Computed values

## AgIrO$_{6}$Sr$_{2}$ (space group No. 2)
r2SCAN meta-GGA results
density of states effective mass for electrons: 4.9 m0
N$_{C}$ (300 K): 2.7e+20 per cm³
energy offset of the next same-spin conduction band: 0.02 eV
m$_{h}$: 3.3 m0
density of states effective mass of holes: 4.9 m0
N$_{v}$ at 300 K: 2.7e+20 per cm³